First-principles data

## α-cristobalite SiO2(101) slab bearing 4.9 single silanols (≡Si-OH) per square nanometer of surface, band of the torsion of OH bonded to Si (mixed with the bend of SeH bonded to Hf; one mode per cell) at the reacting site after the step O-HfCl3* + H2Se → O-HfCl2(SeH)* + HCl (earlier: HfCl4 binds at O-H and loses Cl as HCl), 1.6 nm² cell
HSE06-D3(BJ) results
remark: not checked against measurements; the product may have lower forms; less sure, as it couples to atoms that were held
infrared band strength per cell for out-of-plane polarisation: 0.9 km/mol